Simulation summary

Calculations on MnFe2Ge3 (space group Cmmm) with DFT-PBEsol yield a D(E) averaged from about 0.2 eV below to about 0.2 eV above E$_F$ of 0.634 states/eV per atom, a spin polarisation near the Fermi level of -50.15 % and a maximum local spin moment of 1.847 μ_B.